Computed values

Within rev-vdW-DF2, the dissociative step O2* → 2 O* on the Rh(111) slab precovered to 1.3 hfac nm⁻² (1.57 nm² cell, hfac: hexafluoroacetylacetonate) (remark: this method missed its lab check on clean surfaces' barriers; any barrier to entering the layer is left out) is found to have a transition-state energy relative to the gas-phase reactant of -1.57 eV.

the reaction HCOOH* → COOH* + H* on Mo(321) precovered with 7.2 Cl per nm² (1.11 nm² cell) was studied in r²SCAN+rVV10//rev-vdW-DF2 (remark: the same calculation in rev-vdW-DF2 missed its lab check on clean surfaces' barriers; the barrier may be too high, as the path starts above the reactants' lowest state; any barrier to entering the layer is left out), where its transition-state energy relative to the gas-phase reactant equals -0.70 eV.